{"compound": "Cr2MoO9", "space_group": "Cmmm", "method": "LDA", "remark": "doubtful: it includes the strain energy of another functional's geometry", "formation energy per atom [eV atom⁻¹]": -1.81}
{"compound": "Ti4IrNi3", "space_group": "No. 123", "method": "PBEsol", "formation energy per atom [eV atom⁻¹]": -0.50}
{"compound": "Si3Sb4", "space_group": "No. 173", "method": "LAK", "remark": "doubtful: it includes the strain energy of another functional's geometry", "formation energy per atom [eV atom⁻¹]": 0.46}
{"compound": "Hf2ZrSnO8", "space_group": "No. 111", "method": "PBE", "formation energy per atom [eV atom⁻¹]": -2.99}
{"compound": "SnMgO2", "space_group": "No. 129", "method": "LDA", "formation energy per atom [eV atom⁻¹]": -2.10}
{"compound": "willemite-II Si3N4", "space_group": "I-43d", "method": "PBE", "remark": "doubtful: it includes the strain energy of another functional's geometry", "formation energy per atom [eV atom⁻¹]": -1.00, "measured": "Si3N4 (phase not stated): formation enthalpy = -787.8 kJ/mol, or -1.166 eV/atom (298.15 K)"}
{"compound": "Pb4C3Ge", "space_group": "No. 38", "method": "PET-MAD-S 1.6 (machine-learned potential)", "formation energy per atom [eV atom⁻¹]": 1.25}
{"compound": "CdMgSe2", "space_group": "No. 187", "method": "rev-vdW-DF2", "formation energy per atom [eV atom⁻¹]": -0.66}
{"compound": "Al3BSb2As2", "space_group": "Pmm2", "method": "PBEsol", "formation energy per atom [eV atom⁻¹]": 0.02}
{"compound": "NbW", "space_group": "Cmme", "method": "PBEsol", "formation energy per atom [eV atom⁻¹]": -0.05}
{"compound": "SnSiC2", "space_group": "No. 156", "system": "P3m1-type order, 25% pairs of dissimilar atoms", "method": "PET-OMat-S (machine-learned potential)", "formation energy per atom [eV atom⁻¹]": 0.42}
{"compound": "Pb2HfNbO6", "space_group": "No. 123", "method": "PBEsol", "formation energy per atom [eV atom⁻¹]": -2.34}
{"compound": "ScInAlN3", "space_group": "No. 12", "method": "LDA", "formation energy per atom [eV atom⁻¹]": -1.17}
{"compound": "Cd2Zn2S3Se", "space_group": "No. 156", "method": "PBEsol", "formation energy per atom [eV atom⁻¹]": -0.66}
{"compound": "Ca2MnIn8", "space_group": "P4/mmm", "method": "PBE", "formation energy per atom [eV atom⁻¹]": -0.21}
{"compound": "La2LuScO6", "space_group": "No. 8", "method": "SevenNet-l3i5 (machine-learned potential)", "formation energy per atom [eV atom⁻¹]": -3.48}
{"compound": "Zr2CN", "space_group": "C2/m", "method": "TPSS", "remark": "doubtful: it includes the strain energy of another functional's geometry", "formation energy per atom [eV atom⁻¹]": -1.50}
{"compound": "ReMn2Cu3Al6", "space_group": "No. 12", "method": "PET-OMat-S (machine-learned potential)", "formation energy per atom [eV atom⁻¹]": -0.22}
{"compound": "Au3Sn2Sb2", "space_group": "No. 8", "method": "PET-OMat-S (machine-learned potential)", "formation energy per atom [eV atom⁻¹]": -0.07}
{"compound": "K2Co2Zn4O7", "space_group": "No. 58", "method": "PBE+U", "formation energy per atom [eV atom⁻¹]": -1.60}
{"compound": "TaVO5", "space_group": "No. 26", "method": "LAK", "remark": "doubtful: it includes the strain energy of another functional's geometry", "formation energy per atom [eV atom⁻¹]": -2.77}
{"compound": "La2LuAlO6", "space_group": "No. 146", "method": "PBE", "formation energy per atom [eV atom⁻¹]": -3.17}
{"compound": "NaAgCl2", "space_group": "No. 164", "method": "PBEsol", "formation energy per atom [eV atom⁻¹]": -1.12}
{"compound": "AgInSeS", "space_group": "No. 24", "method": "r2SCAN", "formation energy per atom [eV atom⁻¹]": -0.55}
{"compound": "CuZnO2", "space_group": "No. 156", "method": "MACE-MPA-0 (machine-learned potential)", "formation energy per atom [eV atom⁻¹]": -1.03}
{"compound": "TaNbW2", "space_group": "No. 216", "method": "SevenNet-0 (machine-learned potential)", "formation energy per atom [eV atom⁻¹]": -0.21}
{"compound": "CdCr3Ni8O16", "space_group": "No. 115", "method": "PBE+U", "formation energy per atom [eV atom⁻¹]": -1.43}
{"compound": "Li2AgF6", "space_group": "P-421m", "method": "SevenNet-0 (machine-learned potential)", "formation energy per atom [eV atom⁻¹]": -1.66}
{"compound": "CuSn4", "space_group": "I4/mmm", "method": "revPBE", "remark": "doubtful: it includes the strain energy of another functional's geometry", "formation energy per atom [eV atom⁻¹]": 0.11}
{"compound": "Pd2CoPtGe4", "space_group": "Pm", "method": "MACE-MPA-0 (machine-learned potential)", "formation energy per atom [eV atom⁻¹]": -0.40}
{"compound": "AgTaS3", "space_group": "No. 161", "method": "vdW-DF-cx", "formation energy per atom [eV atom⁻¹]": -0.79}
{"compound": "PbZrO3", "space_group": "No. 62", "method": "PBEsol", "formation energy per atom [eV atom⁻¹]": -2.57}